Simulation summary

According to r2SCAN+rVV10 with HSE06 band edges, Fm-3m RbCl(100) on Pm-3m Mg3NF3(100) has a VBO (film relative to the substrate) of -1.88 eV and a CBO (film relative to the substrate) of -1.07 eV.
At the r2SCAN+rVV10 with HSE06 band edges level, the cubic perovskite SrMnO3(100)/hexagonal ZnO(11-20) heterojunction shows a VBO (film relative to the substrate) of -0.189 eV and a CBO (film relative to the substrate) of -0.760 eV.